First-principles data

crystal	space group	functional	directionally averaged hole effective mass (harmonic mean) [m₀]
GeSiS4	I-4	r2SCAN	1.216